Calculated properties

* 4H-silicon carbide in P63mc, complex formed by a Sc substitutional on Si and an interstitial H atom (Sc_Si–H_i), Si k-site, spin moment 1 μB at q = -1, 0 μB at q = -2, not the ground-state structure at q = -1 but a metastable one: HSE06 (remark: one charge is never the lowest (negative U); other motions may carry the capture; such barriers missed their lab check, and real ones can be far lower) Marcus capture barrier (hole capture at charge -2) 0.26 eV